Within r²SCAN+rVV10 on r²SCAN geometries, the recoil ejection of Cl from the surface of tungsten (110) (clean starting surface, added chlorine coverage 1.2 nm⁻²) (kick along the outward normal to the Cl atom, which has 3 Cl-W bonds to the surface and is outermost, 0.85 nm² cell at 0 K) (remark: the same calculation in r2SCAN missed its lab check on differences between elements' cohesive energies) is found to have an E_removal (neutral Cl to infinite separation, unrelaxed) of 4.43 eV.

Within LDA, Al₀.₇₅Sc₀.₂₅N in the flat-layer P6_3/mmc-type hexagonal structure (planarity imposed), cation sites 6.25% occupied by Si and 2.08% vacant for charge neutrality (stress-free, one quasi-random Al32Sc12Si3N48 cell) (remark: not checked against measurements) is found to have a cell length a of 3.363 Å and a c of 4.204 Å.

Within r2SCAN, an O atom (neighbours Zn at 1.94 Å (which has 4 O), Zn at 2.00 Å (5 O), Zn at 2.01 Å (5 O), In at 2.13 Å (5 O); 3.88 Å from the defect) at interstitial H (charge -1; as H on metal; nearest metals In at 1.7 Å, In at 2.1 Å, Zn at 2.9 Å, Ga at 3.0 Å and In at 3.1 Å) in amorphous indium gallium zinc oxide with an atomic ratio of In:Ga:Zn = 4:2:3 (remark: not checked against measurements; a learned potential made the glass; usually not the lowest form at this charge; without the cell's charged background, about 0.2 eV higher per unit of positive charge; with the core hole its sign may differ) is found to have an initial-state O 1s core-level binding energy shift relative to the O average in the defect-free film of -0.72 eV and a change in the atom's initial-state O 1s binding energy on introducing the defect of -0.79 eV.

Mo(CO)6 adsorbed on a full inhibitor layer of 1,2,4-triazole (bound by triazole + OH* → C2H2N3* + H2O; 3.4 per nm²), less one molecule per cell, on amorphous SiO2 with 4.1 OH per nm² (1.45 nm² cell) was studied in ωB97M-V//r²SCAN+rVV10 (remark: not checked against measurements; one patch of a glass that a learned potential made; the slab has a lower form), where its molecular adsorption energy (negative if bound) equals -0.75 eV.